gas-phase reaction Ca(nacnac)2 → Ca(nacnac) + nacnac, nacnac: N,N'-dimethyl-2,4-pentanediiminato by PBE0-D3(BJ) → Ca-N distance to the leaving ligand in the reactant 2.319 Å, total Wiberg-Mayer bond order to the leaving ligand 0.36, Bader charge on the leaving ligand in the reactant -0.79 e, electronic dissociation energy to unrelaxed fragments 461 kJ/mol
gas-phase reaction Ca(iPr-amd)2 → Ca(iPr-amd) + iPr-amd, iPr-amd: N,N'-diisopropylacetamidinato by PBE0-D3(BJ) → Ca-N distance to the leaving ligand in the reactant 2.322 Å, total Wiberg-Mayer bond order to the leaving ligand 0.39, Bader charge on the leaving ligand in the reactant -0.80 e, electronic dissociation energy to unrelaxed fragments 447 kJ/mol
the gas-phase reaction Ca(NMe2)2 → Ca(NMe2) + NMe2 by PBE0-D3(BJ) → Ca-N distance to the leaving ligand in the reactant 2.145 Å, total Wiberg-Mayer bond order to the leaving ligand 0.36, relaxed force constant of the bond that breaks 180 N/m, Bader charge on the leaving ligand in the reactant -0.77 e, electronic dissociation energy to unrelaxed fragments 257 kJ/mol